Computed values

wurtzite gallium nitride, point defect Rh_Ga, charge +1, spin 1/2, about C1 symmetry, nucleus: Ga with 4 N at 1.93 to 1.94 Å, 3.27 Å from the atom with the most spin by r2SCAN on HSE06 geometries (remark: the isotropic part lacks core polarization; in a test radical the isotropic part was over 25% off the all-electron value) => gallium-69 contact hyperfine constant 22.4 MHz, Ga-69 dipolar hyperfine constant A_dip (A∥ = A_iso + 2A_dip) 4.17 MHz